{"compound": "hydroxylated monoclinic ZrO2(001), with 7.5 bridging OH per nm²", "system": "surface Zr atom (bonded to 6 O, and to Cl of the adsorbate; 1.1 Å below the adsorbate-free surface's top heavy atom) beside reacted SiMe3Cl (split into C3H9Si (on O) and Cl (on Zr)), coverage 0.93 per nm²", "method": "r2SCAN on r2SCAN+rVV10 geometries", "remark": "other products may be lower", "Bader charge on Zr in the ground state [e]": 2.64, "Bader charge of Zr with the core hole (hole charge included) [e]": 2.68}